cristobalite-type boron phosphate, biaxial ε_∥ = +2.25%, (001) plane by AM05 => energy relative to the unstrained cell 1.801 meV/atom, mean in-plane stress, positive in tension 1.872 GPa
Sr5Bi3 in P63/mcm, +2.25% uniaxial strain along [1-100], other dimensions held by PET-OMAD-S (machine-learned potential) => energy relative to the unstrained cell 3.717 meV/atom, uniaxial stress, positive in tension 1.358 GPa